Simulation summary

We ran HSEsol on orthorhombic perovskite BiInO3(010) in No. 33 (8.4 Å film) and found that its computed min. direct gap is 3.847 eV.
When F8SrY2(001) in No. 5 (10.3 Å film) is calculated with HSE, the computed min. direct gap is 8.553 eV.